Simulation summary

Compound & Space group & System & Theory & Remark & Result \\
\hline
P-doped W(110) (one substitutional dopant, site 2.2 Å below the surface) & - & - & RPBE on rescaled rev-vdW-DF2 geometries & the same calculation in rev-vdW-DF2 missed its lab check on pure metals & substitution energy (P taken from gaseous PH3 minus 3/2 H2, W returned to solid W) 1.67 eV; segregation energy (from the like site 4.4 Å deep, negative if this site is favored) 0.19 eV \\
conversion of adsorbed Mo(NH$_{2}$)Br$_{4}$ to adsorbed Mo(HBr)(NH)Br$_{3}$ on Mo/N-terminated β-Mo$_{2}$N(001) & - & - & harmonic transition-state theory on RPBE//rev-vdW-DF2 & - & log10 of the forward rate constant in s⁻¹ (200 °C) -3.0; log10 of the forward rate constant in s⁻¹ (300 °C) -0.1; log10 of the forward rate constant in s⁻¹ (400 °C) 2.0; log10 of the backward rate constant in s⁻¹ (300 °C) 10.0 \\
amorphous oxide of Ga and Zn in the atomic ratio 1:5 & - & Zn atom (bonded to 4 O; 3.77 Å from the defect) at interstitial H (charge -1; as a hydroxyl; nearest metals Zn at 2.5 Å, Zn at 2.5 Å, Zn at 2.6 Å, Zn at 2.6 Å and Zn at 3.1 Å) & LAK on r2SCAN geometries & such values missed their lab check; a learned potential made the glass; metals trap two of the electrons, and in HSE06 such forms are almost never as stable as charge +1; includes a lasting rearrangement of the glass & quadrupole coupling C_Q of ⁶⁷Zn 9.4 MHz \\
hcp Co & - & Va$_{\mathrm{Co}}$ migration, path: a nearest-neighbour hop in the basal plane & RPBE & this method missed its lab check & lowest principal value of the saddle's elastic dipole less the ground state's orientation average (positive if it expands the crystal) -1.6 eV; middle principal value of the saddle's elastic dipole less the ground state's orientation average (positive if it expands the crystal) 2.0 eV; highest principal value of the saddle's elastic dipole less the ground state's orientation average (positive if it expands the crystal) 5.6 eV \\
the reaction cyclo[CH2CH2CH2CHCH]* → cyclo[CH2CH2CHCHCH]* + H* on Si-terminated tetragonal MoSi2(112) & - & - & rev-vdW-DF2 & not checked against measurements; the surface itself rearranges & reaction energy (each species adsorbed separately) -0.05 eV \\
a-In–Ga–Zn–O with cation ratio In:Ga:Zn = 2:1:1 & - & O atom (bonded to 1 In, 1 Ga and 2 Zn; 2.81 Å from the defect) at interstitial H (charge -1; as H on metal; nearest metals In at 1.8 Å, Ga at 2.6 Å, Zn at 2.7 Å, Zn at 2.7 Å and In at 2.7 Å) & r2SCAN meta-GGA & not checked against measurements; a learned potential made the glass; usually not the lowest form at this charge; includes a lasting rearrangement of the glass; without the cell's charged background, about 0.2 eV higher per unit of positive charge; with the core hole its sign may differ & initial-state O 1s binding-energy shift (relative to its element's mean in the defect-free film) -0.39 eV; initial-state O 1s binding-energy shift (relative to the same atom without the defect) -0.19 eV \\
Re_W in freestanding 1L WSe$_{2}$ (2H phase, biaxial strain ε = +4%) & - & - & r2SCAN+rVV10 & depends on the cell's size; not checked against measurements & formation energy when neutral (from hcp Re and bcc W) 1.33 eV \\
polar orthorhombic (Pca2_1) HfO$_{2}$, Al on 6.25% of cation sites, Y on 6.25% of cation sites, compensating O vacancies on 3.12% of O sites & - & zero stress, one Hf$_{28}$Al$_{2}$Y$_{2}$O$_{62}$ special quasirandom structure (SQS) & r2SCAN meta-GGA & the polar phase is strongly distorted; the cell is held, and may deform if free & mean static permittivity (at fixed strain) 26.8; static permittivity along the long axis a (at fixed strain) 19.4; static permittivity along b (at fixed strain) 29.1; static permittivity along the polar axis c (at fixed strain) 31.8 \\
reaction Ta(CH3C(CH2)(CH3)N)* → Ta* + CH3C(CH2)(CH3)N* on N-terminated ε-TaN(10-11) & - & - & rev-vdW-DF2 & - & Ta-N distance in the transition state (breaking bond) 3.17 Å; magnitude of the transition state's imaginary frequency (rigid slab) 126 cm-1; net Bader charge on the adsorbate in the transition state -0.53 e; zero-point correction to the forward barrier -0.06 eV \\
tungsten replacing one titanium atom 0.6 Å below the C54 TiSi$_{2}$(131) surface terminated by silicon and titanium & - & a < b < c setting & r2SCAN+rVV10 on rescaled rev-vdW-DF2 geometries & the same calculation in rev-vdW-DF2 missed its lab check on pure metals & substitution energy (W taken from solid W, Ti returned to solid Ti) 0.59 eV; segregation energy (from the like site 4.6 Å deep, negative if this site is favored) -0.02 eV \\
Cu$_{2}$O(100) with a bridging OH density of 5.6 nm⁻², as a model of the native oxide on Cu & - & reaction C5H7O2* + H2O → Hacac + OH* at a full inhibitor layer of acetylacetone (enol) (bound by Hacac + OH* → C5H7O2* + H2O; 2.8 per nm²), lateral cell area: 1.43 nm² & r2SCAN+rVV10 & the saddle covers only part of the step; the top comes before the co-reactant splits & H-O distance at the transition state (a bond that the reaction forms) 1.46 Å; O-Cu distance at the transition state (a bond that the reaction forms) 1.86 Å; O-H distance at the transition state (a bond that the reaction breaks) 1.03 Å; O-Cu distance at the transition state (a bond that the reaction breaks, shortest of 3) 2.01 Å; O-Cu distance at the transition state (a bond that the reaction breaks, longest of 3) 3.73 Å; lower bound on the transition state's imaginary frequency 37 cm-1 \\
vapor-phase ligand metathesis of RuOF4 with AlCl3 giving RuOClF3 and AlCl2F & - & - & PBE0-D3(BJ)//ωB97X-D3(BJ) & not checked against measurements & reaction enthalpy at 298 K -62.1 kJ/mol \\
Si dangling bond with two Si and one O back bonds near the interface of Si(001) with a HfO$_{2}$/SiO$_{2}$ stack & - & 0.6 Å into the Si from interface 1, the upper (001) face of Si against SiO2, total charge 0, reaction: Si-H + H′2 → Si-H′ + HH′ & r2SCAN+rVV10 + transition-state theory with a kT/h prefactor & one path at one site in one model; more than one step, with one saddle converged; the same calculation in HSE06 missed its lab check & log10 of the zero-point-corrected forward rate per second (at 125 °C) -8.8; log10 of the zero-point-corrected forward rate per second (at 400 °C) 0.3; log10 of the zero-point-corrected reverse rate per second (at 125 °C) -15.7; log10 of the zero-point-corrected reverse rate per second (at 400 °C) -3.8 \\
near-interface oxygen vacancy in a-Al$_{2}$O$_{3}$/a-In$_{3}$GaZn$_{2}$O$_{8}$ & - & 5.2 angstroms inside the Al$_{2}$O$_{3}$ (amorphous) from interface 1 & TASK & one site in one model; shallow levels aren't counted; a nearby site is lower; a lower state of another sort isn't counted; a lower structure may be missing & stable charge across the gap of amorphous In3GaZn2O8 2 e \\
Al$_{4}$Zr$_{3}$C$_{6}$ & No. 166 & r2SCAN lattice parameters and atomic positions & PBEsol + Boltzmann transport with a constant mean free path & not checked against measurements & transverse orbital magnetoresistance Δρ/ρ (averaged over three axes, with field times mean free path at 100 T nm) 2.5 %; transverse orbital magnetoresistance Δρ/ρ (averaged over three axes, with field times mean free path at 1000 T nm) 88 %; longitudinal orbital magnetoresistance Δρ/ρ (averaged over three axes, with field times mean free path at 100 T nm) 1.3 %; longitudinal orbital magnetoresistance Δρ/ρ (averaged over three axes, with field times mean free path at 1000 T nm) 35 % \\
cubic BAs & - & Zn replacing B, N$_{defect}$ = 1e20 cm^-3, charge state -1, free-carrier scattering omitted & PBEsol (partly with r2SCAN force constants) + T-matrix and Boltzmann transport & the same calculation in r2SCAN missed its lab check on dopants that give free carriers & mean phonon-defect scattering rate from the force-constant change alone (1.5 THz) 0.17 ns⁻¹; mean phonon-defect scattering rate from the force-constant change alone (2 THz) 0.61 ns⁻¹; mean phonon-defect scattering rate from the force-constant change alone (3 THz) 5.4 ns⁻¹; mean phonon-defect scattering rate from the force-constant change alone (4 THz) 82 ns⁻¹; mean phonon-defect scattering rate from the force-constant change alone (6 THz) 45 ns⁻¹; mean phonon-defect scattering rate from the force-constant change alone (8 THz) 26 ns⁻¹ \\
RuSi & No. 221 & Cl interstitial defect (Cl$_{\mathrm{i}}$), lowest-energy site, Cl coordinated by 2 Si and 4 Ru, Cl from HCl with H$_{2}$ as by-product & r2SCAN+rVV10 on rescaled r2SCAN geometries & not checked against measurements; the small cell strains the interstitial, raising its energy & solution energy (without zero-point energy) 9.77 eV; solution energy (with zero-point energy from r2SCAN) 9.78 eV \\
the gas-phase reaction Hf(NHMe)4 → Hf(NHMe)3 + NHMe & - & - & a collision-limit estimate on ωB97M-V//PBE0-D3(BJ) & not checked against measurements & log10 of an upper bound on the high-pressure rate constant in s⁻¹ (200 °C) -26.2; log10 of an upper bound on the high-pressure rate constant in s⁻¹ (300 °C) -18.3; log10 of an upper bound on the high-pressure rate constant in s⁻¹ (400 °C) -12.8 \\
Pca2₁ Hf$_{0.5}$Zr$_{0.5}$O$_{2}$ & - & (011) thin film under -3% epitaxial strain, equal biaxial, one Hf$_{16}$Zr$_{16}$O$_{64}$ SQS supercell, single-domain, Cartesian 1 along the longest lattice vector of the polar cell, 3 along +P with fluorite as the zero of polarization & DFT-LDA & not checked against measurements & piezoelectric constant d33,f of a clamped film (along its normal) -1.23 pm/V \\
a-Si:H with 10 at.% H (H$_{12}$Si$_{108}$ model) & - & one Ar atom, site of lowest insertion energy in one supercell, nearest atom of the unperturbed glass 2.57 Å from its center, tightest contact Ar–H 2.65 Å & PBE0-D3(BJ) on r2SCAN+rVV10 geometries & not checked against measurements; a learned potential made the glass & solution energy (from the free gas, negative if bound) -0.21 eV \\
monoclinic P21/c HfO$_{2}$ with 6.25% cation-site Sr doping and 3.12% of O sites vacant for charge compensation & - & epitaxially strained to the (111) plane of the polar phase at 0% biaxial strain, in its own lowest-energy orientation, single Hf$_{30}$Sr$_{2}$O$_{62}$ SQS & r2SCAN+rVV10 & not checked against measurements; the monoclinic phase is strongly distorted & shortest edge of the pseudocubic cell 5.088 Å; middle edge of the pseudocubic cell 5.175 Å; longest edge of the pseudocubic cell 5.379 Å \\
TiN & No. 225 & O randomly substituted for N, 6% of N sites, equivalent to 2.9 per 100 total lattice sites & GGA-PBEsol & - & typical distance from O to the nearest O 4.48 Å; typical distance from O to the nearest N 2.96 Å; typical distance from O to the nearest Ti 2.18 Å; typical distance from N to the nearest N 2.96 Å; typical distance from N to the nearest Ti 2.09 Å; typical distance from Ti to the nearest Ti 2.92 Å \\
polar orthorhombic (Pca2_1) ZrO$_{2}$, Al on 6.25% of cation sites, compensating O vacancies on 1.56% of O sites, uncompensated O vacancies on 3.12% of O sites & - & zero stress, one Zr$_{30}$Al$_{2}$O$_{61}$ special quasirandom structure (SQS) & DFT-LDA & not checked against measurements & lattice constant a 5.181 Å; lattice constant b 4.991 Å; lattice constant c 4.994 Å \\
a-In–Ga–Zn–O with cation ratio In:Ga:Zn = 1:3:6 & - & O atom (bonded to 1 In, 1 Ga and 2 Zn at 2.01 to 2.26 Å), melt-quench model no. 2, without defects & r2SCAN meta-GGA & such values missed their lab check; a learned potential made the glass & quadrupole coupling C_Q of ¹⁷O 2.43 MHz; field-gradient asymmetry η 0.71 \\